## C5H8Cl3MnNO (space group P21/c)
r²SCAN+rVV10 results
Néel temperature: 3.0 K
magnetic ordering temperature in the mean-field approximation: 16 K
θCW: -22 K
magnon energy bandwidth: 1.4 meV
maximum spin-wave velocity: 0.64 km s⁻¹